formula & space group & system & method & total spin magnetic moment of the cell [Bohr magnetons] & largest local spin magnetic moment μ$_{spin}$ [Bohr magnetons] \\
\hline
lutetium pyrosilicate & P4$_{1}$2$_{1}$2 & neutral Si-site vacancy, periodic cell with 44 atoms & r²SCAN & 2 & 0.672 \\
Cu$_{2}$MoCl$_{6}$ & - & neutral Cl-site vacancy in a sheet, periodic cell with 36 atoms & PBEsol & 9 & 1.648 \\